Calculated properties

tin(IV) oxide (P42/mnm, #136), brittle cleavage parallel to the (110) crystallographic plane, rutile phase, oxygen termination on both faces, cut through a 0.75 Å interlayer gap / HSE06 on r²SCAN geometries (remark: not checked against measurements) / relaxed cleavage energy (sum over both faces, 1×1 cell) 2.48 J m⁻²
elemental cadmium (P63/mmc, #194), brittle cleavage parallel to the (10-10) crystallographic plane, cut across the 1.71 Å interlayer gap / r²SCAN (remark: not checked against measurements; may depend on the slab's thickness) / relaxed cleavage energy (sum over both faces, 1×1 cell) 1.205 J m⁻²
CuZn (Pm-3m, #221), brittle cleavage parallel to the (100) crystallographic plane, fracture surfaces ending in Zn and Cu layers respectively, originally 1.46 Å apart / PBEsol on rescaled r²SCAN geometries (remark: not checked against measurements) / relaxed cleavage energy (sum over both faces, 1×1 cell) 3.34 J m⁻² / unrelaxed work of separation (both surfaces combined) 3.41 J m⁻² / ideal cleavage strength (rigid separation, estimated at the opening where the r2SCAN stress peaks) 19.4 GPa
elemental magnesium (P63/mmc, #194), brittle cleavage parallel to the (0001) crystallographic plane, cut across the 2.57 Å interlayer gap / r²SCAN (remark: not checked against measurements) / relaxed cleavage energy (sum over both faces, 1×1 cell) 1.217 J m⁻² / unrelaxed work of separation (both surfaces combined) 1.22 J m⁻² / theoretical cohesive strength for rigid-block separation 7.74 GPa / crack opening at the maximum of the traction–separation curve 0.64 Å / rigid separation energy per cut bond 0.22 eV
iridium (Fm-3m, #225), brittle cleavage along a (111) sheet of Pt solutes occupying Ir lattice sites, Pt areal density 3.91 nm⁻², i.e. 1 per 4 in-plane primitive cells, uncharged cell, interlayer spacing 2.22 Å at the cut / RPBE on rescaled r²SCAN geometries (remark: not checked against measurements) / relaxed work of separation W_sep (both surfaces combined) 3.81 J m⁻²
copper (Fm-3m, #225), brittle cleavage along a (100) sheet of Al solutes occupying Cu lattice sites, Al areal density 3.92 nm⁻², i.e. 1 per 4 in-plane primitive cells, uncharged cell, interlayer spacing 1.79 Å at the cut / r²SCAN (remark: not checked against measurements) / relaxed work of separation W_sep (both surfaces combined) 3.42 J m⁻²
lead monoselenide (Fm-3m, #225), brittle cleavage parallel to the (110) crystallographic plane, stepped cut, 6.18 × 8.74 Å cell / HSE06 on r²SCAN geometries (remark: not checked against measurements) / relaxed cleavage energy (sum over both faces, most stable structure found in r2SCAN) 0.528 J m⁻²
molybdenum monophosphide (P-6m2, #187), brittle cleavage parallel to the (0001) crystallographic plane, WC-type structure, cut between atomic planes 1.59 Å apart, with P outermost on one side and Mo on the other, reconstructed in a cell of 6.47 × 6.47 Å at 60° / r²SCAN (remark: not checked against measurements) / relaxed cleavage energy (sum over both faces, most stable structure found in r2SCAN) 4.95 J m⁻²
boron monophosphide (F-43m, #216), brittle cleavage parallel to the (100) crystallographic plane, fracture surfaces ending in P and B layers respectively, originally 1.13 Å apart / PBEsol on rescaled r²SCAN geometries (remark: not checked against measurements; may depend on the slab's thickness) / relaxed cleavage energy (sum over both faces, 1×1 cell) 7.09 J m⁻² / unrelaxed work of separation (both surfaces combined) 8.01 J m⁻²
VSi2 (P6222), cleavage on the (0001) plane, C40 structure, cut between atomic planes 2.11 Å apart, with V and Si outermost on both sides / RPBE on rescaled r²SCAN geometries (remark: not checked against measurements; may be of another magnetic state) / relaxed cleavage energy (sum over both faces, 1×1 cell) 3.87 J m⁻² / unrelaxed work of separation (both surfaces combined) 3.99 J m⁻² / ideal cleavage strength (rigid separation, estimated at the opening where the r2SCAN stress peaks) 35.2 GPa
titanium trialuminide (I4/mmm, #139), brittle cleavage parallel to the (101) crystallographic plane, D0_22 structure, stepped cleavage in a 5.06 × 7.40 Å cell, γ = 73° / RPBE on rescaled r²SCAN geometries (remark: not checked against measurements; may be of another magnetic state) / relaxed cleavage energy (sum over both faces, most stable structure found in r2SCAN) 3.23 J m⁻²
HfSe2 (P-3m1), cleavage on the (0001) plane, 1T polytype, cut between atomic planes 3.10 Å apart, with Se outermost on both sides / rev-vdW-DF2 on rescaled r²SCAN+rVV10 geometries (remark: not checked against measurements) / relaxed cleavage energy (sum over both faces, 1×1 cell) 0.283 J m⁻² / unrelaxed work of separation (both surfaces combined) 0.283 J m⁻² / maximum cohesive stress σ_max for rigid separation, estimated at the r2SCAN+rVV10 peak position 1.34 GPa
ScN (Fm-3m), cleavage on the (211) plane, cut between atomic planes 0.92 Å apart, with Sc and N outermost on both sides / r²SCAN+rVV10 on r²SCAN geometries (remark: not checked against measurements; may depend on the slab's thickness) / relaxed cleavage energy (sum over both faces, 1×1 cell) 7.63 J m⁻²
titanium(IV) oxide (I41/amd, #141), brittle cleavage parallel to the (110) crystallographic plane, anatase structure, cut between atomic planes 1.34 Å apart, with Ti and O outermost on both sides / r²SCAN (remark: not checked against measurements; may depend on the slab's thickness; the clean faces are a reconstruction, which may need heat to form) / relaxed cleavage energy (sum over both faces, 1×1 cell) 2.42 J m⁻²
molybdenum (Im-3m, #229), brittle cleavage along a (100) sheet of Pb solutes occupying Mo lattice sites, Pb areal density 2.52 nm⁻², i.e. 1 per 4 in-plane primitive cells, uncharged cell, interlayer spacing 1.58 Å at the cut / r²SCAN+rVV10 on r²SCAN geometries (remark: not checked against measurements; r2SCAN probably overstates the clean faces' magnetism) / relaxed work of separation W_sep (both surfaces combined) 5.77 J m⁻²
potassium metatantalate (Pm-3m, #221), brittle cleavage parallel to the (100) crystallographic plane, cubic perovskite structure, cut with steps, lateral supercell 5.64 × 5.64 Å / PBEsol on rescaled r²SCAN geometries (remark: not checked against measurements; may depend on the slab's thickness) / relaxed cleavage energy (sum over both faces, most stable structure found in r2SCAN) 2.25 J m⁻²
Rh2Si (Pnma), cleavage on the (001) plane, Co2Si-type structure, axes b < a < c, cut between atomic planes 0.80 Å apart, with Rh outermost on both sides / PBEsol on rescaled r²SCAN geometries (remark: not checked against measurements; may be of another magnetic state) / relaxed cleavage energy (sum over both faces, 1×1 cell) 5.04 J m⁻² / unrelaxed work of separation (both surfaces combined) 5.24 J m⁻² / ideal cleavage strength (rigid separation, estimated at the opening where the r2SCAN stress peaks) 32.0 GPa